Q: What does r2SCAN+rVV10 give for MgSiAsP (space group I2_12_12_1, No. 24)?
A: The largest squared coupling factor of the longitudinal thickness mode is 0.4 %, the largest d_33 over all crystal orientations is 2.4 pC/N, the highest longitudinal piezoelectric stress constant is 0.22 C m⁻², the largest transverse piezoelectric stress coefficient e31,f of a film clamped in plane is 0.28 C m⁻², the maximum piezoelectric voltage constant g_33 is 26.2 mV m/N and the max. harvester FoM e31,f²/ε is 0.8 GPa.

Task: estimate the r2SCAN meta-GGA result for Ca3Ag4Al7 (space group C2/m).
Answer: cell volume per atom 20.0 Å³/atom

Q: What does a model fitted to full electron-phonon transport (PBEsol, on bands fitted to HSE06's) give for CaP (calcium monophosphide) (space group P-62m, No. 189)?
A: The highest direction-averaged electron power factor (PF), modelled by a fit to full matrix elements is 5.6 μW/(cm K²).

Q: What does HSE06 hybrid DFT give for BiScO4 (space group P2_12_12, No. 18)?
A: The calculated bandgap energy is 2.32 eV.

Task: estimate the r2SCAN meta-GGA result for Ti4S (space group P2/c, No. 13).
Answer: net magnetization 0.00 μB/atom

Task: estimate the Boltzmann equation in PET-MAD, on a structure that the potential relaxed and DFT didn't result for calcite-type aluminum orthoborate (space group R-3c, No. 167) (temperature: 300).
Answer: average lattice thermal conductivity at 300 K from the Boltzmann transport equation with a machine-learned potential 40.58 W/m·K, lattice contribution to the thermal conductivity at 300 K, maximum over all directions (Boltzmann transport, machine-learnt potential) 41.03 W/m·K, lowest principal lattice thermal conductivity (LTC) at 300 K from a phonon BTE calculation with a machine learning potential (MLP) 39.70 W/m·K, max/min LTC anisotropy at 300 K (MLIP-BTE) 1.03, isotopically pure mean κ_L at 300 K (MLIP, BTE) 41.16 W/m·K and avg. phonon linewidth/frequency (300 K, BTE, ML potential) 0.59 %

Q: What does r2SCAN meta-GGA give for GdIrGe (space group Pnma, No. 62)?
A: The net magnetization is 0.00 μB/atom.

Q: What does r2SCAN+rVV10 give for InZr2Se4 (space group P2/m, No. 10)?
A: The bulk modulus B_0 is 35 GPa.

Task: estimate the r2SCAN0 result for NaBa4Al2B8O18Br3 (space group P42nm) (remark: without LO-TO splitting).
Answer: highest Γ-point phonon frequency 1488 cm^-1

Task: estimate the strained cells' stresses (r2SCAN+rVV10) result for HgGa4As4Se (space group Imm2) (temperature: 600, bands: hse06, carriers: electrons, doping: 19).
Answer: longitudinal modulus used as AMSET input 119 GPa

Task: estimate the r2SCAN meta-GGA result for the (211) surface of TlCl (space group Pm-3m).
Answer: surface energy σ 0.19 J/m^2

Q: What does r2SCAN+rVV10 give for InAsSe (space group Pm, No. 6)?
A: The shear modulus is 11 GPa and the elastic modulus is 29 GPa.

Task: estimate the G0W0@r2SCAN (with r2SCAN's spin-orbit coupling added) result for Ag2Ga2TeS3 (space group C2).
Answer: calculated min. direct gap (G0W0, incl. SOC) 1.97 eV and calculated difference between the direct and fundamental band gaps (G0W0+SOC) 0.00 eV

Q: What does r2SCAN+rVV10 give for the (110) surface of Cs2AgSbCl6 double perovskite (space group Fm-3m)?
A: The surface energy σ is 0.29 J/m^2.

Task: estimate the r2SCANh result for Bi2Sc4O9 (space group P1, No. 1).
Answer: net magnetization 0.00 μB/atom

Task: estimate the r2SCAN+U result for Fe4Ti2O9 (space group P1, No. 1).
Answer: net magnetization 0.00 μB/atom